diffusion of the Si vacancy along the metastable form of the coincidence interface of Si-terminated NiSi2(111) with N-terminated TiN(111), matched at 7:12 surface cells, rotated by 10.9°, TiN strained by -2.8% and -2.8%
functional: DFT (r2SCAN)
remark: this method missed its lab check; an idealized interface; the clean interface may be only metastable
migration barrier E_m, [1̄01] direction: 1.98 eV
migration barrier E_m, [12̄1] direction: 1.98 eV
excess migration barrier over bulk for the easiest direction: 0.59 eV
migration barrier in the easiest direction minus the bulk's, plus the segregation energy: 0.57 eV

clean α-Al₂O₃(0001) surface, Si atom (bonded to N and 3 C) of intact adsorbed SiMe3(NMe2), coverage 0.73 per nm²
functional: PBEsol ΔSCF on r²SCAN+rVV10 geometries
remark: its lab check passed, but had no case like this
Si 2p3/2 BE (vs. E_vac of the adsorbate-free surface, one-point calibration to experiment): 106.17 eV

4H-SiC [P6₃mc, no. 186], C antisite on the Si site paired with an O interstitial, 4H polytype, charge 0, C1 symmetry, local vibrational mode: the 3rd highest of 6, mostly of atoms other than the defect's O and C, in a phonon gap
functional: RPBE at r²SCAN's lattice
remark: its lab check passed, but had no case like this
harm. freq.: 695 cm^-1

the gas-phase dissociation Ni(CO)3(py)⁺ → Ni(CO)3 + pyridine⁺, py: pyridine
functional: ωB97M-V//ωB97X-D3(BJ)
remark: not checked against measurements; the double hybrid and the other functionals disagree
fragmentation energy at 0 K: 3.36 eV

gas-phase conversion of BCl₃ to BCl₂SiH₃ via silylation by SiH₄ with release of HCl
functional: transition-state theory with Eckart tunneling on PW6B95-D3(BJ)//ωB97X-D3(BJ)
remark: not checked against measurements
log10 rate constant (cm3 molecule-1 s-1, 100 °C, high-P limit): -37.7
log10 rate constant (cm3 molecule-1 s-1, 200 °C, high-P limit): -32.3
log10 rate constant (cm3 molecule-1 s-1, 300 °C, high-P limit): -28.7
log10 rate constant (cm3 molecule-1 s-1, 400 °C, high-P limit): -26.2

the aqueous reaction HBr + Ga(OH)2(NHGa(OH)2(H2O))(H2O) → Ga(OH)2(NH2)(H2O) + GaBr(OH)2(H2O), undissociated molecules at 1 mol/L in pure water, no explicit solvent
functional: DLPNO-CCSD(T)/CBS//B3LYP-D4 plus ωB97M-V/SMD solvation
remark: checked against only a few measurements
free energy of reaction ΔG_r (T = 25 °C): -86.0 kJ/mol

NH₃ adsorbate on the (101) surface of α-cristobalite SiO₂ bearing 2.4 Me3SiO– and 2.4 OH groups per nm², coverage 0.61 per nm², intact
functional: r²SCAN+rVV10
remark: one of several forms of this termination
shortest donor-H-to-acceptor distance in O-H···N hydrogen bonds from the surface: 1.63 angstrom
largest Δd(N-H) on adsorption: 0.004 angstrom

amorphous 1:3:6 indium-gallium-zinc oxide, O atom (bonded to 1 In, 1 Ga and 2 Zn; 3.37 Å from the defect) at an O vacancy (charge +2; the missing O was bonded to 1 Ga and 3 Zn; nearest metals Zn at 2.1 Å, Ga at 2.3 Å, Zn at 2.5 Å, Zn at 2.6 Å and Zn at 3.1 Å)
functional: LAK on r²SCAN geometries
remark: such values missed their lab check; a learned potential made the glass; includes a lasting rearrangement of the glass
¹⁷O quadrupole coupling C_Q (eQV_zz/h): -2.69 MHz

gas-phase dissociation GeMe2(NH2)2 → GeMe(NH2)2 + CH3
functional: ωB97M-V//ωB97X-D3(BJ)
remark: not checked against measurements
BDE at 0 K: 3.33 eV

non-crystalline Ga-Zn oxide of metal composition Ga:Zn = 5:1, Ga atom (bonded to 5 O at 1.87 to 2.09 Å), defect-free, quenched sample 1
functional: r²SCAN with semicore states
remark: such values missed their lab check; a learned potential made the glass
quadrupole interaction constant C_Q of the ⁷¹Ga nucleus: -26.8 MHz

bare (010) surface of NiSi (space group Pnma, b < a and b < c), C atom (bonded to 3 H and C; 3.0 Å above the adsorbate-free surface's top heavy atom; one of 2 alike) of intact adsorbed AlEt3, coverage 0.89 per nm²
functional: PBEsol ΔSCF on r²SCAN+rVV10 geometries
remark: not checked against measurements; the thin slab distorts; the surface is metastable, as it has a lower form; at best metastable, as a reacted form is lower
core-level C 1s binding-energy shift (relative to C bonded to 3 H and C in gaseous AlEt3, after adding the adsorbate-free surface's work function): -1.49 eV

the third transition state in the aqueous oxidation of the Ge-Si bond of Ge(SiH3)2(OH)-SiH3 (a cluster model of SiGe) by HO2⁻, 3 further explicit waters, etchant at 1 mol/L, multistep oxidation; at this point: Ge-O forms and O-O breaks
functional: ωB97M-V/SMD//B3LYP-D4
IAO charge on the central Ge atom: -0.03 e
partial charge on the leaving silicon from intrinsic atomic orbital analysis: 1.03 e
WBI(Ge–O, forming): 0.13

electron-impact ion-pair formation from gas-phase TeO(OH) yielding TeO⁺ and OH⁻
functional: ωB97M-V//ωB97X-D3(BJ)
remark: not checked against measurements
E_th (thermochemical, 0 K): 10.36 eV

H-terminated Si(100)-(2×1), one H per surface dimer atom, reaction Si-H* + SiH2I2 → Si-SiH2I* + HI, 1.18 nm² cell, gas at 10 Pa
functional: transition-state theory on ωB97M-V//r²SCAN+rVV10
remark: r2SCAN+rVV10 missed its lab check on sticking probabilities; an upper limit; other bonds change too; the saddle may be that of another motion; with estimated vibrations
lg(k/s⁻¹) for the reaction starting from the adsorbed state, 250 °C: -3.2

amorphous phase of Si₃N₄, reaction Si-N + H2S → Si-SH + H-N of one molecule with one Si-N bond, at the bond with the lowest transition state found
functional: PBE0-D3(BJ) on r²SCAN+rVV10 geometries
remark: barely checked against measurements; a learned potential made the glass; probably about 0.2 eV too low, to judge by coupled cluster on molecules; the molecule may have easier ways to react; the molecule is no longer intact at the start
E_TS − E(lowest state of the molecule beside the bond): 0.44 eV

Ir [Fm3̄m, no. 225], in tension along [110], other stresses relaxed
functional: RPBE
remark: past the first instability in r2SCAN
σ_true at 8.8% tensile strain: 26.5 GPa
σ_true at 10% tensile strain: 26.9 GPa
σ_true at 11.2% tensile strain: 26.6 GPa
σ_true at 12.5% tensile strain: 25.3 GPa